With GGA-PBEsol, we obtain for CoPt6In [P4/mmm] (+1% biaxial strain in the (001) plane) (remark: not the ground state) an average DOS within approximately ±0.2 eV of the Fermi level of 1.186 states/eV per atom, an electron spin polarization in an energy window around E_F of -24.90 %, a largest on-site spin moment of 2.073 Bohr magnetons, an orbital magnetic moment of the most magnetic element of 0.026 Bohr magnetons, a strain-induced change in total energy of 2.492 meV atom⁻¹ and a mean in-plane normal stress in the tension-positive convention of 2.408 GPa.
Calculations on LaAuZnBi2 [P3m1] with GGA-PBEsol (remark: doubtful: the average over energy may be far from the value at the Fermi level itself, and can even change the other way) yield an average DOS within approximately ±0.2 eV of the Fermi level of 0.068 states/eV per atom.
With HSE, we obtain for GaPd6W [P4/mmm] an average DOS within approximately ±0.2 eV of the Fermi level of 0.366 states/eV per atom.
Calculations on Ga5RuU [P4/mmm] ([110]–[001] shear strain: +3.6%) with v2-sregTM (remark: not the ground state; doubtful: the run may have ended in a false, metastable or unconverged electronic or spin state) yield an average DOS within approximately ±0.2 eV of the Fermi level of 0.655 states/eV per atom, an electron spin polarization in an energy window around E_F of 15.95 % and a largest on-site spin moment of 1.806 Bohr magnetons.
With r²SCAN, we obtain for Ag6TaSb [P4/mmm] an average DOS within approximately ±0.2 eV of the Fermi level of 0.560 states/eV per atom, a Hill-averaged shear modulus G_H of 22.69 GPa, an isotropic Young's modulus in the Voigt–Reuss–Hill (VRH) scheme of 63.56 GPa, an elastic stiffness coefficient c11 of 140.4 GPa, an elastic stiffness coefficient c12 of 81.31 GPa and an elastic stiffness coefficient c13 of 101.7 GPa.
Calculations on SnSiP2 [I-42d] (on the lattice of ZnSiP2) with HSE yield an average DOS within approximately ±0.2 eV of the Fermi level of 0.457 states/eV per atom.
Calculations on CrMoO3 [R-3c] with r²SCAN yield an average DOS within approximately ±0.2 eV of the Fermi level of 0.294 states/eV per atom, an electron spin polarization in an energy window around E_F of 99.98 % and a largest on-site spin moment of 3.602 Bohr magnetons.
Calculations on 1T-TaS2 (-2.25% strain applied along the [11-20] axis) with HSE06+D3(BJ) yield an average DOS within approximately ±0.2 eV of the Fermi level of 0.383 states/eV per atom and a mean Fermi speed of 6.868 10⁵ m/s.
Calculations on Ga3Ni4Ge [R3] with HSE yield an average DOS within approximately ±0.2 eV of the Fermi level of 0.179 states/eV per atom.
Calculations on USn [Pm-3m] with WC yield an average DOS within approximately ±0.2 eV of the Fermi level of 2.554 states/eV per atom, a mean Fermi speed of 1.515 10⁵ m/s, an electron spin polarization in an energy window around E_F of 67.56 % and a largest on-site spin moment of 2.426 Bohr magnetons.
Calculations on Ta2Zr3Hf3N2 [Fmmm] with HSE yield an average DOS within approximately ±0.2 eV of the Fermi level of 0.447 states/eV per atom.
With DFT-LDA, we obtain for Ta4Pt5Pd [P4/mmm] (on the lattice of V4Pt5Pd) an average DOS within approximately ±0.2 eV of the Fermi level of 0.567 states/eV per atom.
Calculations on CuIrSc2 [Fm-3m] with r²SCAN yield an average DOS within approximately ±0.2 eV of the Fermi level of 0.548 states/eV per atom, a mean Fermi speed of 5.201 10⁵ m/s, a Hill-averaged shear modulus G_H of 49.11 GPa, an isotropic Young's modulus in the Voigt–Reuss–Hill (VRH) scheme of 131.4 GPa, an elastic stiffness coefficient c11 of 181.0 GPa and an elastic stiffness coefficient c12 of 112.5 GPa.
With GGA-PBEsol, we obtain for Ba3Ge4 [Immm] an average DOS within approximately ±0.2 eV of the Fermi level of 0.561 states/eV per atom.
Calculations on Ni2RhTa [P4/mmm] with GGA-PBEsol yield an average DOS within approximately ±0.2 eV of the Fermi level of 0.302 states/eV per atom, a mean Fermi speed of 2.726 10⁵ m/s, a Hill-averaged shear modulus G_H of 128.7 GPa, an isotropic Young's modulus in the Voigt–Reuss–Hill (VRH) scheme of 331.2 GPa, an elastic stiffness coefficient c11 of 396.2 GPa and an elastic stiffness coefficient c12 of 212.7 GPa.
With WC, we obtain for AuPTe [Cm] (-2.4% strain applied along the [010] axis) (remark: doubtful: the k-mesh, or the interpolation on it, may be too coarse) an average DOS within approximately ±0.2 eV of the Fermi level of 0.317 states/eV per atom.
Calculations on Si5CSn4 [R3m] (at 1.5 GPa) with r²SCAN yield an average DOS within approximately ±0.2 eV of the Fermi level of 0.059 states/eV per atom.
With GGA-PBEsol, we obtain for CuAu2SbO4 [P1] an average DOS within approximately ±0.2 eV of the Fermi level of 0.303 states/eV per atom.
Calculations on Sn2ZrS4Te2 [P-3m1] (at 2 GPa) with r2SCAN+rVV10 yield an average DOS within approximately ±0.2 eV of the Fermi level of 0.245 states/eV per atom.
With WC, we obtain for Al3Ga2NiLu3 [P-62m] an average DOS within approximately ±0.2 eV of the Fermi level of 0.273 states/eV per atom.
Calculations on Ni2PdPt2Co3 [Pmmm] with r²SCAN yield an average DOS within approximately ±0.2 eV of the Fermi level of 0.802 states/eV per atom, an electron spin polarization in an energy window around E_F of -62.90 % and a largest on-site spin moment of 2.140 Bohr magnetons.
Calculations on In3Ni2Co [P-3m1] with vdW-DF-cx+SOC yield an average DOS within approximately ±0.2 eV of the Fermi level of 0.733 states/eV per atom, a largest on-site spin moment of 0.595 Bohr magnetons and a largest absolute orbital contribution to an atom's magnetic moment of 0.067 Bohr magnetons.
With HSE, we obtain for CoTa [Pm-3m] (-1% biaxial strain parallel to (001)) (remark: not the ground state) an average DOS within approximately ±0.2 eV of the Fermi level of 0.204 states/eV per atom, an electron spin polarization in an energy window around E_F of 25.50 % and a largest on-site spin moment of 1.873 Bohr magnetons.
With mBEEF, we obtain for Al3P2As [Immm] an average DOS within approximately ±0.2 eV of the Fermi level of 0.274 states/eV per atom.